Calculations on trigonal SrBiInCl6 [#163] with r2SCAN+rVV10 yield an absolute value of the nuclear quadrupole coupling constant of bismuth of 31.0 MHz, a frequency of the uppermost Bi NQR line of 5.17 MHz, an indium electric field gradient (V_zz) of 1.01 ×10²¹ V/m², an EFG asymmetry parameter η at the In site of 0.00, an absolute value of the nuclear quadrupole coupling constant of indium of 18.8 MHz and a frequency of the uppermost In NQR line of 3.13 MHz.

With HSE, we obtain for triclinic C14H10N2NiO4S4 [#2] a computed band-gap energy of 1.9 eV.

Calculations on orthorhombic Sc3Pd4Al4 [#71] with r²SCAN yield an imaginary part of the interband dielectric function at 3 eV of 9.3 and an imaginary part of the interband dielectric function at 5 eV of 7.6.

Calculations on tetragonal SrAu3Ge [#107] with r²SCAN yield a Drude plasma frequency of 4.50 eV, a r.m.s. Fermi speed of 6.74 ×10⁵ m/s, a product of resistivity and mean free path of 17.3 ×10⁻¹⁶ Ω m², a minimum plasma energy ħω_p of 4.49 eV, an ω_p,max of 4.53 eV and a product of resistivity and electron mean free path along the most favourable axis of 17.3 ×10⁻¹⁶ Ω m².

With r2SCAN+rVV10, we obtain for monoclinic Tl3Pb2UTe6 [#12] an atomic volume of 35 Å³/atom.

Calculations on Mg2Al2Te2S3 [P-3m1] with r2SCAN+rVV10 yield an elastic modulus c11 of 94.1 GPa, an elastic modulus c12 of 30.7 GPa, an elastic modulus c13 of 12.1 GPa, an elastic modulus c33 of 51.1 GPa, an elastic modulus c44 of 12.9 GPa and an elastic modulus c14 of 2.6 GPa.

With r²SCAN, we obtain for NbCo2Zn [Fm-3m] a lightness in the CIE L*a*b* color space of 79, a CIELAB red-green coordinate a* of 0.00, a CIE b* of -2 and a C* value in CIELAB color space of 2.

With r²SCAN, we obtain for tetragonal Y5Mn2Bi [#140] a manganese electric field gradient (V_zz) of -3.63 ×10²¹ V/m², an EFG asymmetry parameter η at the Mn site of 0.25, an absolute value of the nuclear quadrupole coupling constant of manganese of 28.9 MHz, a frequency of the uppermost Mn NQR line of 8.57 MHz, a bismuth electric field gradient (V_zz) of 0.86 ×10²¹ V/m² and an EFG asymmetry parameter η at the Bi site of 0.00.

Calculations on tetragonal Ba14SrCa [#123] with r²SCAN yield a nearest-neighbour Ba–Ca distance of 4.31 Å, a d_NN(Ba–Ba) of 4.35 Å and a nearest-neighbour Ba–Sr distance of 4.39 Å.

With r²SCAN, we obtain for Sr2Rh3PdSb4 [P-4m2] a mean Bader basin volume V_Bader of Sr of 18.9 Å³, a mean Bader basin volume V_Bader of Rh of 22.4 Å³, a mean Bader basin volume V_Bader of Pd of 21.5 Å³ and a mean Bader basin volume V_Bader of Sb of 24.5 Å³.

Calculations on monoclinic CuPtSe3 [#12] with r²SCAN yield an imaginary part of the interband dielectric function at 0.5 eV of 14, an imaginary part of the interband dielectric function at 0.75 eV of 11, an imaginary part of the interband dielectric function at 1 eV of 17, an imaginary part of the interband dielectric function at 1.25 eV of 16, an imaginary part of the interband dielectric function at 1.5 eV of 18 and an imaginary part of the interband dielectric function at 2 eV of 18.

With r²SCAN, we obtain for rhombohedral ZrNbMn4 [#160] an elastic modulus c11 of 222 GPa, an elastic modulus c12 of 13.1 GPa, an elastic modulus c13 of 30.9 GPa, an elastic modulus c33 of 189 GPa, an elastic modulus c44 of 80.2 GPa and an elastic modulus c14 of 4.9 GPa.